First-principles data

PET-OMat-S (machine-learned potential) predicts that MgPb₂SnTe₃S (Pm, No. 6) (remark: doubtful: the cell and its end members may not have kept one structure) has a MgPb₂SnTe₄–MgPb₂SnS₄ mixing energy (P2/m endmembers as reference) of 6.965 meV atom⁻¹.